ScMnPt2 (space group I4/mmm) by r²SCAN => V/N 16.1 Å³/atom
AgVZr (space group P4/nmm), at 5 GPa by r²SCAN => V/N 17.1 Å³/atom
V2TiS3Se3 (space group P3m1) by SCAN => near-Fermi-level density of states (DOS, window half-width ≈ 0.2 eV) 0.397 states/eV per atom, degree of spin polarisation around EF 71.24 %, maximum local spin moment 1.311 μB
NbLu3O7 (space group Cmcm) by HSE06 => lowest zone-center optical phonon frequency (negative if imaginary) -94.51 cm-1
NaAg2TiF7 (space group Cm) by DD-RSH-CAM => computed energy band gap 6.65 eV
Al3In3N2As4 (space group P3m1) by rMS-RPBEl => V/N 21.4 Å³/atom
1T-ZrTe2 (space group P-3m1) by LDA => lowest zone-center optical phonon frequency (negative if imaginary) 103.8 cm-1
InCu2Mg3 (space group P4/mmm), +1.5% isotropic strain within the (001) plane by r²SCAN => V/N 17.7 Å³/atom
Pb2CGe (space group P3m1) by PBEsol => bulk modulus K 56 GPa
PtZrHfS6 (space group P3m1) by rVV10 => bulk modulus K 44 GPa
CuSrBaO2Se (space group I4/mmm), +1.5% isotropic strain within the (001) plane by HSEsol => V/N 18.7 Å³/atom
SnSi7 (space group Amm2), uniaxial strain ε = +2.25% along [001] by GFN1-xTB (tight binding) => strain energy 2.867 meV per atom, axial stress under uniaxial loading (tensile positive) 1.816 GPa
MnPb2 (space group I4/mcm) by PBEsol (remark: not the ground state) => near-Fermi-level density of states (DOS, window half-width ≈ 0.4 eV) 0.768 states/eV per atom, degree of spin polarisation around EF -28.12 %, Hill-averaged shear modulus GH 26.44 GPa, Hill-averaged Young's modulus 66.42 GPa, single-crystal elastic constant C11 77.28 GPa, single-crystal elastic constant C12 25.78 GPa
Ru2ZrSi (space group Fm-3m), uniaxial strain ε = -1% along [001] by PET-MAD-S 1.6 (machine-learned potential) => V/N 14.5 Å³/atom
SnCu4Zr (space group F-43m) by r²SCAN => V/N 14.8 Å³/atom
Sn3Ti2S4Se6 (space group P3m1) by HSE03 => computed energy band gap 0.34 eV